Computed values

When gaseous CuH(dmap)⁻ (singlet, anion of: (1-dimethylamino-2-propoxo)hydridocopper) is calculated with ωB97X-D3(BJ), the Hirshfeld charge q(Cu) is 0.00 e, the charge from Hirshfeld population analysis on the lone H bound to the central Cu is -0.34 e and the Hirshfeld charge on the 1-dimethylamino-2-propoxo ligand is -0.66 e.